First-principles data

formula; space group; case; theory; remark; frequency below which phonons carry 50% of the heat [THz]; phonon MFP Λ at κ_cum/κ_L = 50% [nm]
4H-SiC; P63mc; Ga on C's site, 4H polytype, hexagonal (h) C site, charge -1, no free-carrier scattering, 1e20 defects/cm³, 300 K, relaxation-time approximation; r²SCAN + T-matrix and Boltzmann transport; "this method missed its lab check on dopants that give free carriers; the defect's scattering is probably a little low"; 2.6; 1600